First-principles data

We ran r2SCANh on Al32Ge16SeS15 (P-4) and found that its V/N is 22 Å³ per atom. We ran r2SCAN on Ca3Ni2Sn7 (Cmmm) and found that its V/N is 24 Å³ per atom. We ran r2SCAN+rVV10 on Ho2CdSb4 (P-4m2) and found that its V/N is 27 Å³ per atom. When rhombohedral BiAlO3 is calculated with rev-vdW-DF2, the V/N is 11 Å³ per atom.